crystal & symmetry & system & functional & remark & result \\
\hline
hexagonal wurtzite Al$_{0.67}$Sc$_{0.33}$N with 2.08% anion-site P doping & - & unstressed, disorder represented by a single Al$_{32}$Sc$_{16}$PN$_{47}$ quasirandom cell & DFT-LDA & the same calculation in HSE06 missed its lab check & theoretical band gap (counting any defect levels) 2.55 eV \\
(2×1)-reconstructed Si(100) with each dimer capped by one NH$_{2}$ and one H (NH$_{2}$ groups all on the same side of the row) & - & reaction aniline → NHPh* + H* (by N-H scission, opening one of the surface's Si-Si bonds), surface cell area 1.18 nm², p = 10 Pa & transition-state theory on ωB97M-V//r²SCAN+rVV10 & r2SCAN+rVV10 missed its lab check on sticking probabilities; the product can fall back, so it assumes a further step that takes 1 s; the saddle covers only part of the step & log10 of the net rate per site in s⁻¹, ignoring competing reactions (150 °C) -8.6; log10 of the net rate per site in s⁻¹, ignoring competing reactions (250 °C) -7.3; log10 of the net rate per site in s⁻¹, ignoring competing reactions (350 °C) -6.7; log10 of the net rate per site in s⁻¹, ignoring competing reactions (450 °C) -7.4 \\
P63mc ZnO containing 1.2×10²¹ cm⁻³ of Mg_Zn substitutional defects (2.78% of Zn sites) & - & neutral dopants in a periodic supercell, undoped r2SCAN lattice parameters, without SOC & HSE06 on r²SCAN geometries & not checked against measurements & dopant scattering potential for electrons (rms matrix element times cell volume, between states 0.60 Å⁻¹ apart and 1.05 eV from the band edge) 23 eV Å³ \\
N vacancy close to the Si$_{3}$N$_{4}$/GaN interface for the two polar orientations of GaN & - & 3.9 Å into the GaN from interface 1, the Ga face, (0001), of GaN against Si3N4, total charge +2, reaction: H in the N vacancy → the vacancy + H on a nearby anion & r2SCAN meta-GGA & one path at one site in one model; a higher saddle may be missing; the products have a lower arrangement; not checked against measurements & reverse barrier 1.00 eV \\
an O vacancy near the interface of amorphous SiO2 on amorphous InGaZnO4 & - & 6.3 Å into the amorphous InGaZnO4 from interface 2, total charge 0, reaction: the O vacancy + H2 → 2 H on its cations & r2SCAN meta-GGA & one path at one site in one model; the products have a lower arrangement; not checked against measurements & energy of the final state relative to the neutral site alone and H2 in the gas 0.51 eV \\
monoclinic HfO$_{2}$ & No. 14 & N–H complex (N$_\text{i}$–H$_\text{i}$), defect charge 0, C1 point symmetry & HSE06 at r²SCAN's lattice & - & distance H···O (to the nearest acceptor that the defect's H faces) 1.826 Å; bond length N-H (at the defect) 1.014 Å \\
[Co(C$_{4}$H$_{4}$O$_{6}$)(H$_{2}$O)$_{3}$]⁰(aq) & - & octahedral, quartet, ligand bound by 1 alcohol OH and 2 carboxyl O, protonated at alcohol O and coordinated alcohol O; ligand, in any protonation state: L-tartrate & B3LYP-D4/C-PCM with no outer waters & - & highest harmonic wavenumber 3830 cm-1 \\
SiClF$_{2}$* dissociation to SiF$_{2}$* and Cl* on NiSi(010) with mixed Ni/Si termination (indexed with b < a < c) & - & - & harmonic transition-state theory on optB88-vdW//rev-vdW-DF2 & the same calculation in rev-vdW-DF2 missed its lab check on barriers & log10 of the forward rate constant in s⁻¹ (200 °C) 11.2; log10 of the forward rate constant in s⁻¹ (300 °C) 11.5; log10 of the forward rate constant in s⁻¹ (400 °C) 11.7; log10 of the backward rate constant in s⁻¹ (300 °C, per site at unit coverages) 7.9 \\
breakdown of CH$_{3}$OH already adsorbed on Al/Co-terminated CoAl(110) into CH$_{3}$* and OH* & - & - & RPBE//rev-vdW-DF2 & not checked against measurements & reaction energy (each species adsorbed separately) -0.79 eV \\
amorphous indium gallium zinc oxide with an atomic ratio of In:Ga:Zn = 10:1:1 & - & O atom (neighbours In at 2.15 Å (which has 3 O), In at 2.17 Å (5 O), In at 2.19 Å (5 O), In at 2.37 Å (6 O); 2.45 Å from the defect) at an O vacancy (charge 0; the missing O was bonded to 3 In; nearest metals In at 1.5 Å, In at 1.9 Å, In at 2.6 Å, In at 3.0 Å and In at 3.5 Å), broadened by 1 eV, energy scale aligned to the experimental peak of ZnO & r²SCAN with a full core hole & not checked against measurements; a learned potential made the glass & peak cross-section of the O K-edge absorption (1st of 3 peaks) 1.05 Mb; peak cross-section of the O K-edge absorption (2nd of 3 peaks) 0.65 Mb; peak cross-section of the O K-edge absorption (3rd of 3 peaks) 0.39 Mb \\
surface reaction SiH$_{2}$OC(CH$_{3}$)(CHC(CH$_{3}$)(O))(ads) → acac(ads) + SiH$_{2}$(ads) on CsCl-type RuSi(110) with Ru/Si termination & - & acac: acetylacetonate & harmonic transition-state theory on optB88-vdW//rev-vdW-DF2 & the same calculation in rev-vdW-DF2 missed its lab check on barriers & log10 of the forward rate constant in s⁻¹ (200 °C) 3.2; log10 of the forward rate constant in s⁻¹ (300 °C) 5.1; log10 of the forward rate constant in s⁻¹ (400 °C) 6.4; log10 of the backward rate constant in s⁻¹ (300 °C, per site at unit coverages) 9.1 \\
the reaction SiHF2* → SiF2* + H* on Si-terminated PtSi(011) (axes b < a < c) & - & - & rev-vdW-DF2 & - & Si-H distance in the transition state (breaking bond) 1.90 Å; magnitude of the transition state's imaginary frequency (rigid slab) 75 cm-1; net Bader charge on the adsorbate in the transition state -0.14 e; zero-point correction to the forward barrier -0.06 eV \\
hydrogenated amorphous silicon nitride (SiN:H) with 20% H (modelled as Si44N62H26) & - & one triplet O2 molecule, at one cell's bottleneck, in a ring of 9 Si and 9 N atoms, centred 1.79 Å from the nearest atom of the undisturbed glass, closest contact O to H 1.99 Å & rev-vdW-DF2 on r²SCAN+rVV10 geometries & not checked against measurements; the glass is a bond-switching model; the search can miss sites where the gas takes an electron or reacts; for the intact gas, which may also react with the glass & barrier to permeation (highest point of the easiest path through the glass, relative to the free gas) 0.88 eV; barrier to diffusion (highest point of the easiest path through the glass, relative to the lowest site) 1.21 eV \\
gaseous RhCp(CO)(N2) & - & name: carbonyl(cyclopentadienyl)(dinitrogen)rhodium & ωB97X-D3(BJ) & - & zero-point energy 2.763 eV \\
gas-phase reaction LaCl2Br → LaCl2 + Br & - & - & a collision-limit estimate on ωB97M-V//PBE0-D3(BJ) & not checked against measurements & log10 of an upper bound on the high-pressure rate constant in s⁻¹ (200 °C) -34.0; log10 of an upper bound on the high-pressure rate constant in s⁻¹ (300 °C) -25.2; log10 of an upper bound on the high-pressure rate constant in s⁻¹ (400 °C) -19.0 \\
α-cristobalite SiO$_{2}$(101) surface with 4.9 single silanols/nm² & - & etch step (*NH)SiF3 + H2O(g) → *NH2 + SiF3(OH)(g) (H2O breaking the last Si-N back bond), cell area 1.63 nm² & HSE06-D3(BJ)//r²SCAN+rVV10 & not checked against measurements & adsorption energy before reaction (negative if bound) -0.78 eV; reaction energy (from the separated reactants to the separated products) -0.06 eV; reaction energy (from the separated reactants to the separated products, at the best site found) -0.23 eV; reaction energy (from the separated reactants to the adsorbed products, before desorption) -1.08 eV \\
the gas-phase dissociative electron attachment e⁻ + LaH(vinyl)2 → La(vinyl)2⁻ + H & - & - & B2GP-PLYP-D3(BJ)//ωB97X-D3(BJ) & not checked against measurements & thermochemical threshold energy at 0 K 2.24 eV \\
intralayer interstitial Ti in free-standing monolayer WS$_{2}$ (2H phase) & - & - & rev-vdW-DF2 & the same atoms are lower as another defect; such values missed their lab check & transition level above valence band (+1/0) 0.12 eV; transition level below conduction band (+1/0) 1.74 eV; transition level relative to the vacuum level (+1/0) -5.81 eV; transition level above valence band (0/-1) 1.34 eV; transition level below conduction band (0/-1) 0.52 eV; transition level relative to the vacuum level (0/-1) -4.59 eV \\
gaseous Sn(NEtMe)4 & - & name: tetrakis(ethylmethylamido)tin & PBE0-D3(BJ)//ωB97X-D3(BJ) & not checked against measurements & vertical ionization energy 6.98 eV; adiabatic ionization energy 6.71 eV; adiabatic electron affinity 0.39 eV; anion vertical detachment energy 1.68 eV \\
the aqueous conversion of [CoCl2(H2O)4] (octahedral, quartet) to [CoCl2(H2O)3] (trigonal bipyramidal, quartet) & - & balanced by liquid water & r²SCAN-D4/SMD//B3LYP-D4 with no outer waters & not checked against measurements & standard Gibbs energy change at 25 °C -4.3 kJ/mol \\
cyclo[C(CH2CH3)(SiI3)CHCHCHCH] adsorbed on Si-terminated CoSi2(111) & - & - & r²SCAN+rVV10//rev-vdW-DF2 & the same calculation in rev-vdW-DF2 missed its lab check & adsorption energy (negative if bound) -0.83 eV; formation energy (against CH4(g), SiH4(g), HI(g) and H2(g)) 5.04 eV \\
low-density a-InGaZnO$_{4}$ (ρ = 5.53 g/cm³) & - & O atom (bonded to 2 Ga; 3.93 Å from the defect) at an O vacancy holding one H (charge -1; as H on metal; the missing O was bonded to 1 In and 2 Zn; nearest metals Zn at 1.2 Å, In at 1.9 Å, Zn at 2.1 Å, Ga at 3.1 Å and Zn at 3.7 Å) & r2SCAN meta-GGA & not checked against measurements; a learned potential made the glass; metals trap two of the electrons, and in HSE06 such forms are almost never as stable as charge +1; includes a lasting rearrangement of the glass; without the cell's charged background, about 0.2 eV higher per unit of positive charge; with the core hole its sign may differ & initial-state O 1s binding-energy shift (relative to its element's mean in the defect-free film) -0.55 eV; initial-state O 1s binding-energy shift (relative to the same atom without the defect) 0.30 eV \\
reaction 2 Rh(acac)3(g) + 15/2 Al(CH3)2Cl(g) → Rh2Al5(s) + 5/2 AlCl3(g) + 6 CH3CHCH2(g) + 6 C2H4(g) + 3/2 C2H2(g) + 12 CO(g) + 12 H2(g) & - & acac: acetylacetonate & ωB97M(2) with measured sublimation enthalpies and rev-vdW-DF2's formation energy of the solid & the same calculation in ωB97M-V missed its lab check & reaction enthalpy at 298 K 17.30 eV \\
bare (10-10) surface of GaN & - & etch step *NH + HF(g) → F (on 1 Ga) + *NH-H (HF splitting its H-F bond; once the site has reacted with 1 HF), cell area 0.99 nm² & r²SCAN+rVV10 & - & length of the new N-H bond in the product 1.03 Å \\
H$_{2}$O$_{2}$-mediated Si–O bond scission in the SiO$_{2}$ model cluster Si(OSiH$_{3}$)F$_{2}$-OSiH$_{3}$ in water without cleavage of the etchant's O–O bond & - & 1 M etchant, 3 more waters treated explicitly, associative channel & r²SCAN-D4/SMD//B3LYP-D4 & this method missed its lab check & Gibbs energy of the reactant complex relative to the separated reactants (25 °C) 28.6 kJ/mol; Gibbs energy of the intermediate relative to the separated reactants (adduct, 25 °C) 44.4 kJ/mol; Gibbs energy of the second transition state relative to the separated reactants (Si-O breaks and H transfer, 25 °C) 69.0 kJ/mol; Gibbs energy of the product complex relative to the separated reactants (25 °C) 56.2 kJ/mol \\
Pt(111) with 0.9×10¹⁴ cm⁻² Cl adsorbed on the terrace & - & etch step *PtCl3 + *Cl → PtCl4(g) (the Pt is an adatom, and takes Cl from the terrace), 1.07 nm² supercell & rev-vdW-DF2//r²SCAN+rVV10 & not checked against measurements; its electronic state is in doubt; the open-shell product is less sure & reaction energy (to the separated products) 4.20 eV; desorption energy of the gaseous product 4.17 eV; desorption energy of the gaseous product (from its lowest adsorbed form found) 4.24 eV \\
one added water molecule (whole or as two hydroxyls) in amorphous Ga-Zn oxide (Ga:Zn = 2:1) & - & at a site beside a void where it rests at charge 0 as two hydroxyls, with O bonded to Ga at 1.88 Å, Ga at 1.95 Å, and O bonded to Ga at 1.83 Å, Fermi level at the conduction band minimum, against water vapour & HISS & a learned potential made the glass; not checked against measurements, and a related check on crystals missed; without dispersion; one site in one model; includes a lasting rearrangement of the glass & formation energy (charge 0) -0.84 eV \\
gas-phase DEA reaction HfOCl$_{2}$ + e⁻ → HfOCl + Cl⁻ & - & - & CCSD(T)//ωB97X-D3(BJ) & not checked against measurements & thermochemical threshold energy at 0 K 1.43 eV \\
tetragonal BaTiO$_{3}$ & No. 99 & Cr-for-Ti substitution & G0W0 from r²SCAN + r²SCAN relaxation energies & the perfect host is probably unstable at 0 K; less sure for a partly filled d or f shell; the host's gap is unsure; not converged with the cell's size; not checked against measurements & transition level above valence band (+2/+1) 0.98 eV \\
aqueous deprotonation step [SeO$_{3}$(OH)]⁻ → [SeO$_{4}$]²⁻ + H⁺ & - & - & LC-ωPBE-D3(BJ)/SMD//B3LYP-D4 with no outer waters and a literature proton hydration energy & the same calculation in ωB97M-V/SMD missed its lab check; the method's mean absolute error on like measurements is 4.1 log units & pKa at 25 °C 5.8 \\
Si–N bond-breaking reaction of Si(NH$_{2}$)$_{3}$-NHSiH$_{3}$ (a cluster representing silicon nitride) with HF and acetic acid in water & - & 3 more waters included explicitly, 1 mol dm⁻³ etchant with its components already associated, proceeds associatively & r²SCAN-D4/SMD//B3LYP-D4 & this method missed its lab check; probably overstates the barrier, as another protonated group would leave first; ωB97M-V's Si-N barriers are far below those from measured etch rates & Gibbs energy barrier at 25 °C (largest rise from the reactants or any minimum reached first) 31.3 kJ/mol; log10 of the Eyring rate per bond in s⁻¹ (25 °C, 1 mol/L of preassociated etchant) 7.3 \\
bare W(110) & - & reaction HfCl4 → HfCl3* + Cl* at a full inhibitor layer of methanethiol (bound by MeSH → CH3S* + ½ H2; 8.1 per nm²), less one molecule per cell,, 1.48 nm² cell, gas at 10 Pa & transition-state theory on rev-vdW-DF2//r²SCAN+rVV10 & not checked against measurements; a higher saddle may lie on the way; a lower path may exist; an unconfirmed saddle; other bonds change too; the inhibitors move aside, over an unknown barrier; the reference layer relaxed to a lower form; with estimated vibrations & log10 of the rate constant of the reaction from the adsorbed state in s⁻¹ (250 °C) 12.3; log10 of the forward rate per site in s⁻¹, ignoring the reverse reaction (250 °C) 2.3 \\